First-principles data

Within N12, the (10-10) surface of MoPd5 (space group P-62m) (12.4 Å film) is found to have a work function Φ of 4.51 eV. The (1 0 1) face of Pd<sub>2</sub>Co<sub>3</sub>Fe<sub>5</sub> (space group No. 123) (thickness t = 10.8 Å) was studied in DFT-r2SCAN, where its work function Φ equals 4.08 eV. The (1 0 0) face of SnScY (space group No. 129) (thickness t = 10.9 Å) was studied in BEEF-vdW, where its work function Φ equals 3.56 eV. The (11-20) surface of Sr3Ca5 (space group R-3m) (6.0 Å film) was studied in DFT-r2SCAN, where its work function Φ equals 2.71 eV. The (0 1 0) face of TcP<sub>3</sub> (space group No. 62) (thickness t = 7.7 Å) was studied in DFT-HSE06, where its work function Φ equals 4.65 eV. Within optB88-vdW, a (010) film of Sr3PdCu (about 8 Å thick (on the ordered crystal's own axes), with Ba for the outermost Sr) is found to have a work function Φ of 2.63 eV. The (0 0 1) face of FeHfGe (space group No. 129) (thickness t = 12.4 Å) was studied in DFT-HSE06, where its work function Φ equals 3.77 eV. A slab cut parallel to the (100) plane of Ni<sub>3</sub>Sr<sub>2</sub> (thickness t ≈ 8 Å) was studied in HISS (remark: doubtful: the cells may be in different spin or electronic states, so their differences needn't come from the stated change), where its work function Φ equals 2.69 eV. The (0 0 1) face of VTiN (space group No. 14) (thickness t = 8.6 Å) was studied in MS-B86bl, where its work function Φ equals 3.01 eV. The (110) surface of Ca3Mg2Al (space group P4/mmm) (10.8 Å film) was studied in mTASK, where its work function Φ equals 2.54 eV. The (1 0 1) face of Al<sub>5</sub>CuCo<sub>4</sub> (space group No. 123) (thickness t = 11.1 Å) was studied in HSE12s (remark: doubtful), where its work function Φ equals 3.97 eV. The (10-10) face of Cu<sub>2</sub>Pt<sub>3</sub> (space group No. 164) (thickness t = 9.4 Å) was studied in DFT (LDA), where its work function Φ equals 5.44 eV. The (11-20) face of Ag<sub>2</sub>Sc<sub>2</sub>C (space group No. 166) (thickness t = 9.7 Å) was studied in MVS, where its work function Φ equals 2.88 eV. Within HISS, the (1 0 1) face of Mn<sub>3</sub>B<sub>2</sub> (space group No. 127) (thickness t = 3.8 Å) (remark: doubtful) is found to have a work function Φ of 4.27 eV. Within DFT-PBEsol, the (1 0 1) face of CuAg<sub>4</sub>La<sub>5</sub> (space group No. 123) (thickness t = 3.6 Å) is found to have a work function Φ of 3.35 eV. Within DFT-HSE06, a freestanding sheet of MoNbSe<sub>4</sub> is found to have a work function Φ of 5.69 eV. The (0 0 1) face of NbTa<sub>4</sub>C<sub>4</sub> (space group No. 87) (thickness t = 4.4 Å) was studied in DFT-r2SCAN, where its work function Φ equals 3.42 eV. The (1 1 0) face of BiPd<sub>4</sub>Pt<sub>4</sub> (space group No. 139) (thickness t = 12.0 Å) was studied in DFT-PBEsol, where its work function Φ equals 5.50 eV. Within HSEsol, a neutral vacancy on the Se sublattice (VSe) (next to 1 Sn and 2 Ti) in a sheet of Sn<sub>2</sub>Ti<sub>2</sub>ZrSe<sub>10</sub> (supercell size: 30 atoms) (remark: doubtful: the run may have ended in a false, metastable or unconverged electronic or spin state) is found to have a work function Φ of 5.22 eV. The (1 0 1) face of PtV<sub>8</sub> (space group No. 139) (thickness t = 11.4 Å) was studied in optB88-vdW, where its work function Φ equals 3.38 eV. A freestanding sheet of Mo<sub>2</sub>NbSe<sub>4</sub>Te<sub>2</sub> (space group No. 8) (2-layer) was studied in r²SCAN+D3(BJ), where its work function Φ equals 5.42 eV. Within WC, the (1 0 0) face of NiLaBN (space group No. 129) (thickness t = 5.6 Å) is found to have a work function Φ of 2.58 eV. The (0 0 1) face of BaSi<sub>2</sub> (space group No. 212) (thickness t = 8.3 Å) was studied in TASK, where its work function Φ equals 2.82 eV. The (1 0 1) face of Y<sub>3</sub>Ge<sub>2</sub> (space group No. 127) (thickness t = 7.3 Å) was studied in DFT-HSE06, where its work function Φ equals 3.14 eV.